Calculated properties

LDA run on MnNbSi2 in P21, +1.6% uniaxial strain along [010] finished: density of states within about 0.2 eV of the Fermi level = 0.804 states/eV per atom, spin polarisation near the Fermi level = -9.42 %, largest spin moment on one atom = 0.509 μB
TPSS run on rock salt europium sulfide, uniaxial strain ∥ [111]: +0.8% (remark: doubtful) finished: density of states within about 0.2 eV of the Fermi level = 0.822 states/eV per atom, spin polarisation near the Fermi level = 83.56 %
PBE run on SbRuO3 in P4mm finished: density of states within about 0.2 eV of the Fermi level = 0.426 states/eV per atom
r2SCAN run on InPdLu in P-62m finished: density of states within about 0.2 eV of the Fermi level = 0.587 states/eV per atom
PW91 run on ε-iron, uniaxial strain ∥ [11-20]: +1.5% (remark: doubtful) finished: density of states within about 0.2 eV of the Fermi level = 1.295 states/eV per atom, mean Fermi velocity = 3.520 10⁵ m/s, energy relative to the unstrained cell = 3.231 meV/atom, uniaxial stress, positive in tension = 6.363 GPa
PBEsol run on SrCaRu2O6 in Amm2 (remark: doubtful: the k-mesh, or the interpolation on it, may be too coarse) finished: density of states within about 0.2 eV of the Fermi level = 0.681 states/eV per atom, spin polarisation near the Fermi level = 0.38 %, largest spin moment on one atom = 0.044 μB
PBE run on MoV2TaSe6 in R3, (0001)-plane biaxial strain: +1.5% (remark: doubtful) finished: density of states within about 0.2 eV of the Fermi level = 0.467 states/eV per atom, largest spin moment on one atom = 1.936 μB, energy relative to the unstrained cell = 1.889 meV/atom, mean in-plane stress, positive in tension = 1.040 GPa
rVV10 run on Si2GeSn in P3m1 finished: density of states within about 0.2 eV of the Fermi level = 0.121 states/eV per atom